Q: What does TASK give for an H interstitial near the Al2O3/In0.5Ga0.5As(110) interface (0.2 Å into the amorphous Al2O3 from interface 2, the lower (110) face of In0.5Ga0.5As against Al2O3, bonded to 1 As at charge +1, bonded to 1 Al + 1 Ga at charge -1) (remark: one site in one model; shallow levels aren't counted; includes a wider rearrangement of the stack)?
A: The stable charge state at the VBM of In0.5Ga0.5As is 1 e and the stable charge q at the In0.5Ga0.5As conduction-band edge Fermi level position is -1 e.